DFT results

PBEsol run on Fe2Ni2Co [P4/m], (1,1) superlattice finished: largest atomic spin magnetic moment = 2.576 μB
PBEsol run on ordered Hf0.5Zr0.5SnO4 [P2_1], (2,2) superlattice finished: mh* (harmonic average over directions) = 1.812 m0
PBE run on PtAg2Au2 [P2/c], (2,2) superlattice finished: average volume per atom = 17.2 Å³ per atom
HSE06 run on Bi2SeTe2, 2D form, 2L, θ = 180°, Te atop Te finished: calculated energy gap = 1.12 eV
SCAN run on CsInCl3 [Fm-3m] finished: electron effective mass = 0.34 m0
PBE run on MnCoPdNi [Pmmm] finished: mean density of states in a window of roughly ±0.4 eV centred on EF = 1.147 states/eV per atom, spin polarization near the Fermi level = -16.67 %, largest atomic spin magnetic moment = 3.155 μB
rev-vdW-DF2 run on SnPtS4 [C2/m] finished: density ρ = 5.802 g/cm3, avg. NN distance rNN = 2.437 angstrom, lattice parameter a = 12.69 angstrom, unit cell dimension b = 3.630 angstrom, unit-cell parameter c = 6.282 angstrom, lattice angle β of the conventional cell = 119.0 deg
PBEsol run on HfTiSi2 [P21/c], 2 + 2 superlattice finished: average volume per atom = 15.7 Å³ per atom
PBE run on Al6SnAu [P4/nmm], (2,2) superlattice finished: calculated energy gap = 0.00 eV
HSE06@PBE run on ordered In0.5Al0.25Ga0.25N [P222_1], (2,2) superlattice finished: calculated energy gap = 1.83 eV
PBEsol run on WTe2 (tungsten ditelluride), 2D form, 2L, parallel, top-layer Te over bottom-layer W (remark: doubtful) finished: electron affinity χ = 3.66 eV
HSE06@PBE run on Sb2SeTe2, sheet (remark: doubtful) finished: electron affinity χ = 3.81 eV